DFT results

compound; space group; case; theory; remark; result
trigonal SnSi3; No. 156; neutral interstitial silicon, 48 atoms per supercell; r2SCAN+SOC; -; DOS within ~0.4 eV of E_F 0.096 states/eV per atom
hexagonal CrCo7; No. 187; -; PBEsol; doubtful; "DOS within ~0.4 eV of E_F 1.068 states/eV per atom; spin polarization P close to the Fermi level -24.30 %; highest spin moment of any atom 1.553 μB"